With GGA-PBEsol, we obtain for the (10-10) face of Au$_3$V (space group P6$_3$/mmc, #194) (9.9-Å-thick slab) (remark: not the ground state) a magnetic moment of 0.65 μB/atom.
Calculations on the (11-20) surface of IrCo (space group P-6m2) (4.0 Å film) with HSE yield a magnetic moment of 1.62 μB/atom.